Calculated properties

compound	symmetry	system	method	remark	result
gallium phosphide (GaP)	-	H_i–Te_P center, lowest-energy structure taken separately for each charge	hybrid DFT (HSE06)	not checked against measurements	one third of the trace of the isotropic elastic dipole tensor, Tr(P)/3, in the 0 charge state (positive if the defect expands the lattice) 9.7 eV
Ta	Im-3m	P on Ta's site	DFT-PBEsol	this method missed its lab check	elastic dipole P, with Pij = P δij (positive for expansion of the host) -7.2 eV
Ge	-	point defect Hg_Ge, lowest-energy structure taken separately for each charge	hybrid DFT (HSE06)	-	principal value of the isotropic elastic dipole tensor, P, for q = -2 and EF = E_VBM (positive = expansive) 5.7 eV
Nb	Im-3m	Hf on Nb's site	RPBE	the same calculation in PBEsol missed its lab check	elastic dipole P, with Pij = P δij (positive for expansion of the host) 4.2 eV
cadmium telluride (CdTe)	-	point defect V_Te, lowest-energy structure taken separately for each charge	DFT (r2SCAN)	not checked against measurements	principal value of the isotropic elastic dipole tensor, P, for q = +2 and EF = E_VBM (positive = expansive) 9.4 eV
3C-CSi	F-43m, cubic	point defect Mo_i, at the energy minimum of the migration path	DFT (r2SCAN)	not checked against measurements	one third of the trace of the isotropic elastic dipole tensor, Tr(P)/3, in the 0 charge state (positive if the defect expands the lattice) 27.0 eV
cubic boron monoarsenide	F-43m	substitutional Zn impurity at the B site, lowest-energy configuration for each charge state	DD-r2SCAN	not checked against measurements	principal value of the isotropic elastic dipole tensor, P, for q = -1 and EF = E_VBM (positive = expansive) 12.9 eV
ZnTe	F-43m	N on Te's site, in its lowest form at each charge	hybrid DFT (HSE06)	not checked against measurements	principal value of the isotropic elastic dipole tensor, P, for q = -1 and EF = E_VBM (positive = expansive) -14.8 eV
zinc-blende InP	F-43m	interstitial Cr, in the lowest form on its migration path	DFT-PBEsol	the same calculation in r2SCAN missed its lab check	principal value of the isotropic elastic dipole tensor, P, for q = +1 and EF = E_VBM (positive = expansive) 4.0 eV
zincblende SZn	-	point defect Sn_Zn, lowest-energy structure taken separately for each charge	DD-r2SCAN	not checked against measurements	principal value of the isotropic elastic dipole tensor, P, for q = +1 and EF = E_VBM (positive = expansive) 9.4 eV
gallium antimonide (GaSb)	-	point defect Sb_Ga, lowest-energy structure taken separately for each charge	DFT (r2SCAN)	not checked against measurements	principal value of the isotropic elastic dipole tensor, P, for q = +1 and EF = E_VBM (positive = expansive) 7.5 eV
zinc-blende GaAs	F-43m	Bi on Ga's site, in its lowest form at each charge	hybrid DFT (HSE06)	-	principal value of the isotropic elastic dipole tensor, P, for q = +1 and EF = E_VBM (positive = expansive) 9.8 eV
zinc selenide (ZnSe)	-	point defect V_Zn, lowest-energy structure taken separately for each charge	DFT (r2SCAN)	not checked against measurements	principal value of the isotropic elastic dipole tensor, P, for q = -2 and EF = E_VBM (positive = expansive) -5.2 eV
cubic CaF2	-	point defect Ti_i, at the energy minimum of the migration path	DFT-PBEsol	the supercell may bias an open shell's anisotropy; not checked against measurements	principal value of the isotropic elastic dipole tensor, P, for q = +2 and EF = E_VBM (positive = expansive) 9.0 eV